[HSE06+D3] C3H9ClSn (P21/m): mean distance from the Sn site to its 3 nearest neighbours = 2.125 Å